Simulation summary

Formula  Method  Result
Ga in a void of the film (site 3, with 2 Ge and 2 Si as neighbours) at a contact of amorphous Ti0.50(Si,Ge)0.50 on Si0.5Ge0.5, sample 11  a tunnelling model on r2SCAN (VASP, relaxed)  log₁₀(ρc in Ω·cm²) -9.12
Σ19(331) grain boundary in Rh with B in hole 3 and B for its roomy atom and Si for its tight atom, in a 2-fold cell  PET-MAD (a learned potential)  mean segregation energy ΔE_seg per point defect -0.364 eV; γGB 0.655 J/m²; excess volume 1.08 Å
(11-22) grain boundary in Ru with O at interstitial sites 2 and 3  PET-MAD (a learned potential)  mean segregation energy ΔE_seg per point defect -1.46 eV; γGB -1.43 J/m²; excess volume 0.727 Å
S-doped Ru (10-15) grain boundary (dopant at interstitial position 1, cell enlarged 2-fold)  PET-MAD (a learned potential)  mean segregation energy ΔE_seg per point defect -1.93 eV; γGB 1.20 J/m²; excess volume 0.409 Å